1. Zn2SeTe [#115], ε_biax = -1.2% in the (001) plane: GGA-PBEsol strain normal to the (001) plane 1.411 %
2. InAl2NAs2 [#119], ε_biax = +2% in the (001) plane: r²SCAN strain normal to the (001) plane -2.489 %